Computed values

Q: What does r²SCAN give for Nb9Mo7 (Pm-3m)?
A: The abs. cross section per particle volume (small sphere in water, 400–700 nm) is 11 μm²/μm³ and the abs. cross section per particle volume (small sphere in water, 700–1350 nm) is 3.8 μm²/μm³.

Task: estimate the r²SCAN result for V (P63/mmc).
Answer: average partial charge on vanadium by Bader partitioning 0.00 e

Q: What does r²SCAN give for Sc2Au2Sn (P4/mbm)?
A: The 450 nm reflectance is 56 %, the 550 nm reflectance is 57 %, the 633 nm reflectance is 60 % and the 650 nm reflectance is 61 %.

Q: What does r²SCAN give for CaY5In4 (P4/mmm)?
A: The Y–In nearest-neighbor distance is 3.23 Å and the nearest-neighbour Ca–Ca distance is 3.71 Å.